With harmonic transition-state theory on RPBE//rev-vdW-DF2, we obtain for SiH2I2(ads) → SiHI2(ads) + H(ads) on Ni-terminated δ-Ni2Si(100) (axes b < a < c) (remark: it probably has a faster way to split) a log10 of the backward rate constant in site⁻¹ s⁻¹ at 300 °C and unit coverages of 9.2 and a log10 of the reactive sticking coefficient at 300 °C of 0.0.